Calculated properties

## Ag3Al3Ti2 (Pm, No. 6)
PBEsol results
remark: doubtful: the cells may differ in a second way, such as a distortion that only some of them made, so their differences needn't come from the stated change
electronic density of states near the Fermi level (within about 0.4 eV): 0.574 states/eV per atom
G_H: 45.95 GPa
Young's modulus (Voigt–Reuss–Hill average): 122.0 GPa
largest normal-mode wavenumber at the simulation cell's Brillouin-zone center: 335.3 cm⁻¹

## ordered Ba2Sb0.25As0.75 (Amm2, No. 38)
GAM results
electronic density of states near the Fermi level (within about 0.4 eV): 0.631 states/eV per atom

## Ag2Al2Se3Te (C2, No. 5)
r²SCAN results
static k value: 8.8

## AgAu3Li4Te4 (C2/m, No. 12)
PBEsol results
formation energy from the elements: -0.43 eV per atom

## Al2NP (R3m, No. 160)
PBEsol results
bulk elastic modulus: 112 GPa

## BaGaGeSr (Amm2, No. 38)
PBEsol results
formation energy from the elements: -0.54 eV per atom

## CuInNb4 (I422, No. 97)
PBEsol results
V/N: 17.4 Å³/atom

## ordered In0.5Al0.5P (P-4m2, No. 115), +3% isotropic strain within the (001) plane
r²SCAN results
cell length a: 4.134 Å
c-axis lattice parameter: 5.503 Å
ρ_calc: 3.597 g/cc
average distance from each atom to its closest neighbor: 2.449 Å
shortest In nearest-neighbour distance: 2.558 Å
longest In–neighbour distance in the first coordination sphere: 2.558 Å